Calculations on ordered In0.25Al0.75Sb (I-42m) (-2% biaxial strain in the (100) plane) with DFT (PBEsol) yield a strain energy per atom of 5.903 meV per atom and a mean in-plane stress σ∥ (positive = tensile) of -1.590 GPa.